First-principles data

Formula & Space group & Case & observed & Theory & Remark & Result \\
\hline
NbZrSi2 & Pmmm & external pressure of 5 GPa & - & DFT-PBE & without LO-TO splitting & ω_max(Γ) 399 cm^-1 \\
InGaSbAs & Cm & - & - & MACE-MPA-0 (machine-learned potential) & - & V/N 30 Å3/atom \\
ZrSnCaSrO6 & F-43m & - & - & DFT-HSE06 & - & calculated energy gap 5.5 eV \\
PtTi3S8 & R-3m & at the lattice parameters of Sn3PtS8 & - & DFT-HSE06 & - & calculated Eg^dir 1.005 eV \\
LiBeAs & P4/nmm & +0.75% biaxial strain in the (110) plane & - & DFT-PBE & - & calculated energy gap 1.0 eV \\
ordered Cs0.5Na0.5F & R-3m & (0001) in-plane biaxial strain of +0.5% & - & revPBE & - & E_strain 0.141 meV atom⁻¹; direction-averaged in-plane stress σip (positive for tension) 0.197 GPa \\
Ga3AlN4 & R-3m & +0.75% biaxial strain in the (0001) plane & - & DFT-PBE & - & E_strain 1.505 meV atom⁻¹; direction-averaged in-plane stress σip (positive for tension) 4.164 GPa \\
MgKF3 & Pm-3m & at the lattice parameters of KMnF3 & unstrained MgKF3 (perovskite, Pm-3m): bulk modulus 75.6 GPa (single crystal, 298 K, adiabatic, ultrasonic pulse) & DFT-PBE & - & compression modulus 35 GPa \\
Bi2SnTe4 & I-4m2 & - & - & DFT-PBEsol & - & V/N 34 Å3/atom \\
LaCsSi4 & Pmmm & - & - & SCAN & - & N(E) within ~0.2 eV of EF 0.282 states/eV per atom \\
Al6Te2Se3S & Cm & - & - & PBE+D3(BJ) & - & calculated Eg^dir 1.181 eV \\
Cu6SbAsS8 & Pm & +2.4% biaxial strain in the (100) plane & - & DFT-PBE & - & cell parameter a 6.167 Å; unit-cell parameter b 7.738 Å; cell parameter along the c axis 6.706 Å; theoretical density 4.330 g/cc; average distance from each atom to its closest neighbor 2.327 Å; minimum first-shell distance around Cu 2.311 Å \\